Computed values

| crystal | symmetry | case | method | remark | result |
|---|---|---|---|---|---|
| Ge | P63/mmc, hexagonal | shear displacement of 1/3[-12-10] across the (10-10) slip plane, narrowly spaced planes, interplanar spacing 1.15 Å | r2SCAN | not checked against measurements | unstable stacking-fault energy, relaxed only along the normal 1952 mJ/m²; normalized displacement at the GSFE curve maximum, with atoms relaxed only normal to the fault plane 0.5; theoretical shear strength from the maximum slope of the γ-surface slip path, with relaxation only perpendicular to the slip plane 27.59 GPa |
| wurtzite Al0.75Sc0.25N with La on 4.17% of the cation sites | - | stress-free, one quasi-random Al34Sc12La2N48 cell, uniform polarization reversal through the layered hexagonal structure | r²SCAN+rVV10 | - | average relative displacement of anions and cations on polarization reversal 1.117 Å; average effective charge carried by an anion during switching -2.98 e |
| antipolar orthorhombic Hf0.5Zr0.5O2 (space group Pbca) in which gallium and scandium substitute for 6.25% and 6.25% of the cations, respectively, and 3.12% of the oxygen sites are left empty to compensate | - | 0 GPa, Hf14Zr14Ga2Sc2O62 quasirandom supercell, single configuration | HSE06 on r²SCAN+rVV10 geometries | not checked against measurements; a more distorted form of the stress-free polar phase is lower | energy of the highest filled state with respect to the polar Pca2_1 phase's, with the anions as the alignment reference -0.04 eV; CBM relative to the polar Pca21 phase's CBM, anion-aligned -0.13 eV |
| CCHCHCO* + O* -> CCCHCO* + OH* on W (110) | - | - | optB88-vdW//rev-vdW-DF2 | the same calculation in rev-vdW-DF2 missed its lab check; the barrier may be too low, as DFT didn't follow the whole path | reaction barrier referenced to the separately adsorbed reactants 2.19 eV |